Calculated properties

1. YNiB4 (space group I4/mmm), Al substituting for B (3-fold site), 1 in 16: HSE06 density of states within about 0.4 eV of the Fermi level 0.205 states/eV per atom
2. Sr<sub>3</sub>Pd (space group Cmcm, #63): PBEsol density of states within about 0.4 eV of the Fermi level 0.683 states/eV per atom
3. YSc<sub>2</sub>GaN (space group P4/mmm, #123): HSE06 density of states within about 0.4 eV of the Fermi level 0.377 states/eV per atom
4. Ta<sub>4</sub>V<sub>2</sub>C<sub>3</sub> (space group P3m1, #156), neutral O in an interstitial position (O<sub>i</sub>), 36 atoms per supercell: r²SCAN density of states within about 0.4 eV of the Fermi level 0.411 states/eV per atom
5. Y<sub>2</sub>Au<sub>2</sub>Pb (space group P4<sub>2</sub>/mnm, #136), Ag incorporated on the Pb sublattice (AgPb), on 1 of 8 sublattice sites: r²SCAN density of states within about 0.4 eV of the Fermi level 0.490 states/eV per atom
6. Ba2RuZnN (space group P4/mmm), F substituting for N, 1 in 6: HSE06 density of states within about 0.4 eV of the Fermi level 0.448 states/eV per atom
7. ordered In<sub>0.5</sub>Al<sub>0.5</sub>As (space group Amm2, #38), Sn incorporated on the In sublattice (SnIn) (8-fold site), on 1 of 12 sublattice sites: WC density of states within about 0.4 eV of the Fermi level 0.342 states/eV per atom
8. AgCu<sub>2</sub>I<sub>4</sub> (space group I-4, #82), neutral Cu-on-Ag antisite (CuAg), 35 atoms per supercell: PBEsol density of states within about 0.4 eV of the Fermi level 0.690 states/eV per atom
9. Sr2CoPtN (space group P4/mmm), neutral Sr-on-Pt antisite, 30-atom cell: AM05 density of states within about 0.4 eV of the Fermi level 0.469 states/eV per atom
10. Ru<sub>2</sub>O<sub>5</sub> (space group C2/c, #15), N incorporated on the O sublattice (NO) (site 3 of 3), on 1 of 20 sublattice sites: PBEsol density of states within about 0.4 eV of the Fermi level 0.610 states/eV per atom
11. PtAu3Pd2Cu6 (space group I4mm): PBEsol density of states within about 0.4 eV of the Fermi level 0.397 states/eV per atom, energy of mixing from Pt2PdCu3 and Au2PdCu3 in the P4/mmm structure -8.225 meV/atom
12. theta-TaN, vanadium incorporated on the Ta sublattice, on 1 of 18 sublattice sites: PBEsol density of states within about 0.4 eV of the Fermi level 0.072 states/eV per atom